DFT results

Within HSE06, Ag3AsSe4 (P-43m) is found to have a density of states N(E) averaged over approximately E_F ± 0.2 eV of 0.222 states/eV per atom. Within HSE06, InGeGaTe3 (I4mm) (+1% biaxial strain in the (100) plane) (remark: doubtful: the average over energy may be far from the value at the Fermi level itself, and can even change the other way) is found to have a density of states N(E) averaged over approximately E_F ± 0.2 eV of 0.321 states/eV per atom. Pt3La (Pm-3m) (using the LaSn3 cell parameters) was studied in HISS, where its density of states N(E) averaged over approximately E_F ± 0.2 eV equals 0.309 states/eV per atom. Within HSEsol+SOC, ZnPt3 (Cmmm) is found to have a density of states N(E) averaged over approximately E_F ± 0.2 eV of 0.518 states/eV per atom and a mean Fermi velocity ⟨v_F⟩ of 5.877 10⁵ m/s. InZrSeS (R3m) was studied in r²SCAN-L, where its density of states N(E) averaged over approximately E_F ± 0.2 eV equals 0.507 states/eV per atom and its mean Fermi velocity ⟨v_F⟩ equals 4.328 10⁵ m/s. Al2HfSi (Cmcm) was studied in AM05, where its density of states N(E) averaged over approximately E_F ± 0.2 eV equals 0.276 states/eV per atom. Within r2SCAN, IrMo3 (Pm-3n) ([111] axis strained uniaxially by +1%) is found to have a density of states N(E) averaged over approximately E_F ± 0.2 eV of 1.043 states/eV per atom, an E_strain of 1.265 meV/atom and an axial stress under uniaxial loading (tensile positive) of 2.582 GPa. Al3Pd2RuZr3 (P-62m) was studied in r2SCAN, where its density of states N(E) averaged over approximately E_F ± 0.2 eV equals 0.674 states/eV per atom. Within HSE06, Mg3Sc (P6_3/mmc) is found to have a density of states N(E) averaged over approximately E_F ± 0.2 eV of 0.766 states/eV per atom. Within optPBE-vdW, Ni3CaB (P4mm) is found to have a density of states N(E) averaged over approximately E_F ± 0.2 eV of 0.511 states/eV per atom. Within HSE06, ScHf3C2S2 (P3m1) is found to have a density of states N(E) averaged over approximately E_F ± 0.2 eV of 0.262 states/eV per atom. ZnPt2Y (I4/mmm) was studied in LDA, where its density of states N(E) averaged over approximately E_F ± 0.2 eV equals 0.334 states/eV per atom and its mean Fermi velocity ⟨v_F⟩ equals 6.883 10⁵ m/s. Within r2SCAN, Mo2Ta2CN3 (Pm) is found to have a density of states N(E) averaged over approximately E_F ± 0.2 eV of 0.254 states/eV per atom. Within PBEsol, Y2Ag (I4/mcm) is found to have a density of states N(E) averaged over approximately E_F ± 0.2 eV of 1.881 states/eV per atom, a c11 of 65.59 GPa, a c12 of 68.67 GPa, a c13 of 45.28 GPa, a c33 of 63.87 GPa and a c44 of -5.96 GPa. fluorite-type lutetium dihydride (+3% shear, axes [001] and [110]) was studied in PBEsol, where its density of states N(E) averaged over approximately E_F ± 0.2 eV equals 0.192 states/eV per atom, its mean Fermi velocity ⟨v_F⟩ equals 7.187 10⁵ m/s, its direction-averaged ω_p equals 5.127 eV, its orientation-averaged ρλ product equals 13.75 10⁻¹⁶ Ω m², its E_strain equals 2.245 meV/atom and its shear stress τ equals 2.375 GPa. Within r²SCAN-L, CuPtB2 (I-4m2) (at 4.5 GPa) is found to have a density of states N(E) averaged over approximately E_F ± 0.2 eV of 0.273 states/eV per atom and a mean Fermi velocity ⟨v_F⟩ of 7.660 10⁵ m/s.